Computed values

* dried non-crystalline SiO$_2$ with strained, surface-exposed Si and free OH at an areal density of 1.4 nm⁻², surface Si atom (bonded to 5 O; 2.0 Å below the adsorbate-free surface's top heavy atom) beside reacted SiHCl3 (split into Cl3Si (on O) and H (on Si)), coverage 0.69 per nm²: HSE06 ΔSCF on r2SCAN+rVV10 geometries (remark: its lab check passed, but had no case like this; one small patch, and a learned potential made the glass; the surface is metastable, as it has a lower form; other products may be lower) Si 2p3/2 core-electron binding energy (CEBE) from the adsorbate-free substrate's vacuum level on a scale anchored to one measured line 109.67 eV, Si 2p3/2 core-level shift with respect to the substrate line 0.82 eV
* gas-phase dissociative ionization e⁻ + AcOEt → CH3CH2OCO⁺ + CH3 + 2 e⁻, parent molecule: ethyl acetate: B2GP-PLYP-D3(BJ)//ωB97X-D3(BJ) (remark: this method's mean absolute error is over its lab check's limit) minimum energy thermochemically required for the reaction at 0 K 10.82 eV